Task: estimate the HISS result for the oxygen vacancy next to a lanthanum-on-hafnium substitution in baddeleyite-type hafnium oxide (O site with 3 Hf ligands, mean bond length 2.08 Å, net spin moment 1 μB when the charge is +2 and 0 μB when it is +1) (remark: such values missed their lab check).
Answer: effective phonon energy ħΩ in charge state +2, along the +2/+1 configuration coordinate 26 meV, Franck–Condon relaxation energy in charge state +1 after a vertical transition from charge state +2 1.57 eV, Huang–Rhys factor in charge state +1, starting from the geometry of charge state +2 46, effective phonon energy ħΩ in charge state +1, along the +2/+1 configuration coordinate 30 meV and luminescence band width at 0 K for capture of an electron by the defect with charge +2 0.57 eV